Simulation summary

At the r²SCAN+SOC level, a neutral Ga vacancy (site 4 of 6) in Ga6N5Sb (space group Pm) (24-atom cell) shows a DOS within ~0.4 eV of EF of 0.290 states/eV per atom.
According to DFT (r2SCAN), a V_Sc⁰ center (14-fold site) in Sc3Cu (space group Immm, orthorhombic) (supercell of 36 atoms) has a DOS within ~0.4 eV of EF of 1.131 states/eV per atom.
At the optB88-vdW level, HfZr4Zn3 (space group P4/mmm, tetragonal) shows a DOS within ~0.4 eV of EF of 0.840 states/eV per atom.
According to DFT (r2SCAN), the (100) facet of Ni3Si (space group I4/mmm, tetragonal) (3.5 Å thin film) has a DOS within ~0.2 eV of EF of 0.861 states/eV per atom.
At the hybrid DFT (HSE06) level, the (100) facet of Pt4Ni3Ga (space group I4/mmm, tetragonal) (5.8 Å thin film) shows a calculated band gap of 0.00 eV.
At the hybrid DFT (HSE06) level, a neutral Zn vacancy (site 2 of 3) in Ba2AgZn4Ge3 (space group P-4m2) (40-atom cell, from the pure elements) (remark: doubtful: it includes the strain energy of another functional's geometry) shows a ΔEf of 1.01 eV.
According to HSE12s, a (001) film of Y3Cu2Zn4 (~8 Å thick, indexed on the ordered crystal's axes, outermost Y replaced by La) has a DOS within ~0.2 eV of EF of 0.853 states/eV per atom.
At the PBEsol+DMFT level, the (010) surface of YPdGa2 (space group Cmcm) (10.0 Å film) shows a highest long-lived on-site d-electron moment in the paramagnetic (PM) phase of 0.024 Bohr magnetons, a max. d-shell μ_inst of 0.779 Bohr magnetons and a mass enhancement m*/m of 1.005.